Calculated properties

aluminum nitride (AlN), $\mathrm{Li_{Al}}$–$\mathrm{Si_{Al}}$ center, charge 0, spin 1/2, about C1 symmetry, nucleus: N with 3 Al at 1.88 to 1.89 Å and 1 Li at 2.36 Å, with the most spin | DD-PBE0 on HSE06 geometries | isotropic ¹⁴N hyperfine coupling a 21.7 MHz | axial ¹⁴N hyperfine coupling b (A∥ = a + 2b) 34.7 MHz | quadrupole coupling eQVzz/h of ¹⁴N 5.36 MHz | net spin on the atom (in its Voronoi cell) 0.741 electrons
gallium nitride (GaN), $\mathrm{B_{Ga}}$–$\mathrm{P_{N}}$ center, charge +1, spin 1/2, about Cs symmetry, nucleus: N with 1 B at 1.58 Å and 3 Ga at 2.00 to 2.09 Å, 2.87 Å from the atom with the most spin | r2SCAN on HSE06 geometries (remark: this charge is never the stable one; in a test radical the isotropic part was over 25% off the all-electron value) | isotropic ¹⁴N hyperfine coupling a 11.3 MHz | axial ¹⁴N hyperfine coupling b (A∥ = a + 2b) 4.85 MHz